Computed values

Task: estimate the DFT-HSE06 result for Gd2MoO6 [P212121] (temperature: 300).
Answer: four-phonon scattering rate normalized to the total rate for heat-carrying phonons at 300 K (BTE at the HSE06 level) 4.0 % and mean free path above which phonons carry half of the heat at 300 K (Boltzmann transport, HSE06) 40.3 nm

Task: estimate the DFT-r2SCAN result for Ca2CuAl2 [Immm].
Answer: compression modulus 49 GPa

Q: What does DFT-HSE06 give for γ-orthorhombic boron?
A: The magnetic moment per atom is 0.00 μ_B/atom.

Q: What does phonons alone in PBEsol, with the spins held in order, at 300 K give for TiMn2Al5 [I4/mmm]?
A: The phonon-limited electron MFP at 300 K is 9.8 nm and the resistivity due to electron-phonon scattering at 300 K is 23.61 μΩ cm.

Q: What does DFT-r2SCAN give for ZnAlPS [R3m]?
A: The r2SCAN phonon thermal conductivity in the a direction at 300 K from Boltzmann transport theory is 22.66 W/mK, the lattice thermal conductivity along the b axis at 300 K (BTE, r2SCAN) is 22.66 W/mK, the lattice thermal conductivity along the c axis at 300 K (BTE, r2SCAN) is 19.44 W/mK, the thermal-conductivity-weighted median phonon mean free path at 300 K from r2SCAN BTE calculations is 159.5 nm, the isotope-pure κ_ph at T = 300 K, averaged over directions (BTE, r2SCAN) is 22.41 W/mK and the four-phonon contribution to the total scattering rate of heat-carrying phonons at 300 K (BTE, r2SCAN) is 8.0 %.

Q: What does r²SCAN+U give for ZnV13O18 [P1]?
A: The V/N is 10.9 Å^3/atom.

Q: What does r²SCAN+rVV10 give for KBaSb [P-62m]?
A: The magnetic moment per atom is 0.00 μ_B/atom.

Task: estimate the DFT-r2SCAN result for ScHfSbO6 [P312].
Answer: compression modulus 173 GPa